First-principles data

MgCu2-type SrAl2
functional: DFT-r2SCAN
interband ε2 (3 eV): 10
interband ε2 (5 eV): 5.0

Na2Pd3Si (space group R-3m)
functional: DFT-r2SCAN
interband ε2 (0.5 eV): 22
interband ε2 (0.75 eV): 21
interband ε2 (1 eV): 14
interband ε2 (1.25 eV): 12
interband ε2 (1.5 eV): 14
interband ε2 (2 eV): 14

Ba2SrPd4Bi3 (space group P-4m2, tetragonal)
functional: r²SCAN+rVV10
interband ε2 (0.5 eV): 46
interband ε2 (0.75 eV): 27
interband ε2 (1 eV): 17
interband ε2 (1.25 eV): 12
interband ε2 (1.5 eV): 19
interband ε2 (2 eV): 11

ScNiPtGa (space group P-3m1, trigonal)
functional: DFT-r2SCAN
interband ε2 (0.5 eV): 73
interband ε2 (0.75 eV): 45
interband ε2 (1 eV): 26
interband ε2 (1.25 eV): 22
interband ε2 (1.5 eV): 20
interband ε2 (2 eV): 16

MgFeRh2C (space group P4/mmm, tetragonal)
functional: DFT-r2SCAN
interband ε2 (0.5 eV): 37
interband ε2 (0.75 eV): 41
interband ε2 (1 eV): 29
interband ε2 (1.25 eV): 32
interband ε2 (1.5 eV): 26
interband ε2 (2 eV): 19

Ta4Ru5Sn (space group P4/mmm, tetragonal)
functional: DFT-r2SCAN
interband ε2 (3 eV): 26
interband ε2 (5 eV): 14

VCrCo (space group P4/nmm, tetragonal)
functional: DFT-r2SCAN
interband ε2 (3 eV): 29
interband ε2 (5 eV): 8.5

Ta4RhSi (space group P4/mcc, tetragonal)
functional: DFT-r2SCAN
interband ε2 (3 eV): 19
interband ε2 (5 eV): 13